DFT results

r2SCAN+rVV10 gives C9H10Cl2CuN2 [No. 2] a C11 of 24.0 GPa, a C12 of 8.1 GPa, a C13 of 9.7 GPa, a C22 of 19.9 GPa, a C23 of 6.5 GPa and a C33 of 27.4 GPa. r²SCAN gives SrInAlF6 [No. 149] (remark: elastically unstable) a C11 of 61.5 GPa, a C12 of 66.6 GPa, a C13 of 19.3 GPa, a C33 of 22.6 GPa, a C44 of 7.3 GPa and a C15 of 2.4 GPa. r²SCAN predicts that MgPd3Au2 [No. 189] has a C11 of 207 GPa, a C12 of 123 GPa, a C13 of 105 GPa, a C33 of 250 GPa and a C44 of 36.0 GPa. r2SCAN+U gives monoclinic FeAsO4 a C44 of 44.7 GPa, a C55 of 45.6 GPa, a C66 of 43.9 GPa, a C15 of -14.7 GPa, a C25 of -8.4 GPa and a C35 of -32.7 GPa.